Compound	Space group	System	Theory	Remark	Formation enthalpy [eV]
C4 Nb1 Ta1 Ti2	#47	neutral vacancy on the Nb sublattice (V_Nb), 32-atom cell, from the pure elements	PET-OMat-S (machine-learned potential)	-	5.61
Li2 Mg1 Si1	#216	neutral Mg antisite on the Li site (Mg_Li) (next to 4 Li and 4 Si), 64-atom cell, from the pure elements	PET-OMat-S (machine-learned potential)	-	0.68
Ag4 Al1 In3 Sr2	#115	neutral Ag antisite on the In site (Ag_In) (4-fold site), 30-atom cell, from the pure elements	SevenNet-l3i5 (machine-learned potential)	-	0.49
Al3 Hf2 Ti2	#65	neutral Al antisite on the Hf site (Al_Hf), 28-atom cell, from the pure elements	DFT-LDA	doubtful: it includes the strain energy of another functional's geometry	0.79
Ga1 La1 N1 Pd1	#129	neutral vacancy on the Ga sublattice (V_Ga), 32-atom cell, from the pure elements	rev-vdW-DF2	doubtful: it includes the strain energy of another functional's geometry	1.96
Al2 Pt1 Ru1	#123	neutral Pt antisite on the Al site (Pt_Al), 32-atom cell, from the pure elements	r2SCAN+SOC	doubtful: it includes the strain energy of another functional's geometry	2.69
Ba2 Ge1 O2 Te2	#11	neutral Ge interstitial (Ge_i), 28-atom cell, from the pure elements	r²SCAN	-	2.82
Ag4 La1 Zn8	#12	neutral C in an interstitial position (C_i), 26-atom cell, from the pure elements	GGA-PBEsol	-	1.59
Ge6SSe3Te2	P3m1	neutral Ge vacancy (site 6 of 6), 36-atom cell, from the pure elements	PBEsol+SOC	doubtful: it includes the strain energy of another functional's geometry	0.80
Ge3Si2	I41/amd	neutral Ge interstitial, 30-atom cell, Ge-rich	PET-OMAD-S (machine-learned potential)	-	3.15
S7 Sn4 Te1	#6	neutral vacancy on the Sn sublattice (V_Sn) (site 4 of 4), 24-atom cell, from the pure elements	rev-vdW-DF2	doubtful: it includes the strain energy of another functional's geometry	2.68
In7 Mg1 Sr2	#115	neutral Sr interstitial (Sr_i), 40-atom cell, from the pure elements	HSE	doubtful: it includes the strain energy of another functional's geometry	2.01